Computed values

ZrV2Se4 [Cm] | HSE06 | ε_∞: 9.93 | real part of the refractive index: 3.15 | linear birefringence: 0.195 | reflectance R (hν < E_g): 0.269 | α_el: 26.4 Å³ per formula unit